Simulation summary

formula & space group & system & method & remark & result \\
\hline
AsIn$_2$Sb(11$\bar{2}$0) surface & P3m1 & 9.0 Å thick film & revPBE+D3(BJ) & - & E$_{vac}$ − E$_{CBM}$ 3.92 eV \\
GeSi$_2$ & Imm2 & neutral silicon on the germanium site, Ge-rich environment, 30 atoms per supercell & SevenNet-0 (machine-learned potential) & - & E$_{form}$ 0.04 eV \\
Al$_2$GaSb$_3$(11$\bar{2}$0) surface & P3m1 & 8.8 Å thick film & LAK & - & theoretical E$_g$^dir 1.481 eV \\
CdHg$_2$Te$_3$ & - & film, in (010) orientation,, roughly 14 Å in thickness, a {110} face of the cubic parent, outermost tellurium substituted with selenium & HSE06 & - & theoretical E$_g$^dir 1.036 eV \\
CuO$_2$Sn & Cm & - & rVV10 & - & formation enthalpy -0.93 eV/atom \\
ZnSiCl6 & - & sheet & GGA-PBEsol & - & ionization potential (IP) 7.48 eV \\
V2NbN3 & P-6m2 & neutral N interstitial, 24-atom cell, from the pure elements & MACE-MPA-0 (machine-learned potential) & - & E$_{form}$ 2.39 eV \\
GeRu$_4$Sn$_3$ & R3 & - & GGA-PBEsol & - & theoretical band-gap energy 0.00 eV \\
Hf$_3$Si$_2$ & P4/mbm & hafnium-site zirconium (6-fold site), substitution level 1/18 & r²SCAN & - & electronic density of states near the Fermi level (within about 0.4 eV) 0.623 states/eV per atom \\
C$_8$HfZr$_7$ & C2/m & - & PET-OMat-S (machine-learned potential) & - & formation enthalpy -0.93 eV/atom \\
BrC$_2$IY$_2$ & - & isolated sheet & GGA-PBEsol & doubtful & electronic density of states near the Fermi level (within about 0.4 eV) 0.238 states/eV per atom \\
B1 calcium monotelluride(110) surface & - & 8.9 Å thick film & LAK & - & ionization potential (IP) 4.64 eV \\